monoclinic BaSrLaNbO6 (space group No. 8) by HSE06 (remark: doubtful: the cell and its end members may not have kept one structure) → mixing enthalpy with respect to C2/m Ba2LaNbO6 and C2/m Sr2LaNbO6 4.957 meV atom⁻¹